We ran r²SCAN+rVV10 on ordered Sb₂Se₀.₇₅S₂.₂₅ (P1̄) and found that its net magnetization is 0.00 Bohr magnetons per atom.

When MnCo (P4/mmm) is calculated with r2SCAN (remark: the magnetic order is undecided), the net magnetization is 0.47 Bohr magnetons per atom.

We ran r2SCAN on AlSrSiH (P3m1) and found that its net magnetization is 0.00 Bohr magnetons per atom.

We ran rev-vdW-DF2 on TeBr₂ (P1) and found that its net magnetization is 0.00 Bohr magnetons per atom.

When Ta₂Ba₂O₇ (Cmcm) is calculated with r2SCAN, the net magnetization is 0.00 Bohr magnetons per atom.

When CrB-type GaSc is calculated with r2SCAN (remark: the magnetic order is undecided), the net magnetization is 0.10 Bohr magnetons per atom.

We ran r2SCAN on Sc6Ni2Pd (Immm) and found that its net magnetization is 0.00 Bohr magnetons per atom.

When Bi₂Se₃O₁₀ (C2/c) is calculated with r²SCAN+rVV10, the net magnetization is 0.00 Bohr magnetons per atom.